Calculated properties

At the DFT-r2SCAN level, the Al–H complex (Al_Hf–H_i) in monoclinic hafnium(IV) oxide (net magnetization 1 μB (q = -1), 0 μB (q = -2), metastable geometry for q = -1) (remark: one charge is never the lowest (negative U); it has rearranged away from the named sites; one vibration describes it poorly; such barriers missed their lab check, and real ones can be far lower) shows a classical capture barrier from the configuration-coordinate curves (electron capture at charge -1) of 0.09 eV and a Marcus capture barrier (electron capture at charge -1) of 0.11 eV.